Simulation summary

Task: estimate the HSE06 on r2SCAN geometries result for a Ga atom (bonded to 4 O; to 5 O without the defect; 2.18 Å from the defect) at interstitial H (charge -1; as a hydroxyl; nearest metals Ga at 2.2 Å, Ga at 2.7 Å, Ga at 3.0 Å, Ga at 3.2 Å and Ga at 3.3 Å) in amorphous Ga2O3 (remark: such values missed their lab check; a learned potential made the glass; metals trap two of the electrons, and in HSE06 such forms are almost never as stable as charge +1; includes a lasting rearrangement of the glass).
Answer: C_Q (e²qQ/h) of ⁷¹Ga 20.9 MHz

Q: What does r²SCAN give for an O atom (bonded to 2 In and 1 Ga; 3.53 Å from the defect) at an O vacancy (charge 0; the missing O was bonded to 2 In and 1 Zn; nearest metals In at 1.7 Å, In at 2.0 Å, Zn at 2.6 Å, Ga at 3.4 Å and Ga at 3.7 Å) in amorphous-phase InGaZnO4 (remark: such values missed their lab check; a learned potential made the glass)?
A: The ¹⁷O QCC (C_Q) is 5.51 MHz and the asymmetry parameter η of the electric field gradient tensor is 0.77.